orthorhombic Co2 Sc3 Si3 (Cmcm, No. 63), Zn dopant on a Si site (Zn_Si) (next to 3 Co, 5 Sc and 1 Si), 1/18 substitution by r²SCAN → density of states N(E) averaged over approximately EF ± 0.4 eV 0.599 states/eV per atom
IrSn2 (Fm-3m), Sb substituting for Sn, 1 in 16 by AM05 → density of states N(E) averaged over approximately EF ± 0.4 eV 0.431 states/eV per atom
monoclinic Si8 Ti3 V1 (C2, No. 5), Al dopant on a Si site (Al_Si) (site 5 of 6), 1/24 substitution by PBEsol → density of states N(E) averaged over approximately EF ± 0.4 eV 0.363 states/eV per atom
tetragonal Al1 Ge4 Pt3 Y2 (P-4m2, No. 115), Pb dopant on a Ge site (Pb_Ge) (site 3 of 3), 1/16 substitution by HSE12 → density of states N(E) averaged over approximately EF ± 0.4 eV 0.197 states/eV per atom
trigonal Hf1 N1 Ti1 (P3m1, No. 156), S dopant on a N site (S_N), 1/9 substitution by r2SCAN-L → density of states N(E) averaged over approximately EF ± 0.4 eV 0.659 states/eV per atom
CaCuSn (Pnma) by HSE06 → density of states N(E) averaged over approximately EF ± 0.4 eV 0.346 states/eV per atom
rhombohedral Cl1 H1 Y1 Zr1 (R3m, No. 160) by r²SCAN → density of states N(E) averaged over approximately EF ± 0.4 eV 0.850 states/eV per atom
cubic Bi2 Ni3 Se2 (I2₁3, No. 199), Te dopant on a Se site (Te_Se), 1/8 substitution by HSE06 → density of states N(E) averaged over approximately EF ± 0.4 eV 0.239 states/eV per atom
orthorhombic As2 Mo2 P1 (Imm2, No. 44) by r²SCAN → density of states N(E) averaged over approximately EF ± 0.4 eV 0.247 states/eV per atom, energy of mixing ΔE_mix (reference states: Mo₂P₃ and Mo₂As₃, both in space group P-6m2) 30.97 meV per atom
tetragonal Nb2 Pd1 (P4/nmm, No. 129), Ta dopant on a Nb site (Ta_Nb) (next to 13 Nb and 1 Pd), 1/16 substitution by r²SCAN → density of states N(E) averaged over approximately EF ± 0.4 eV 0.788 states/eV per atom
tetragonal Au4 In1 Si3 Sr2 (P-4m2, No. 115), Pt dopant on an Au site (Pt_Au) (site 1 of 3), 12.5% Pt-doped by r2SCAN-L → density of states N(E) averaged over approximately EF ± 0.4 eV 0.411 states/eV per atom
Nb4W2Mo3 (P-3m1) by v2-sregTM (remark: doubtful: the average over energy may be far from the value at the Fermi level itself, and can even change the other way) → density of states N(E) averaged over approximately EF ± 0.4 eV 0.587 states/eV per atom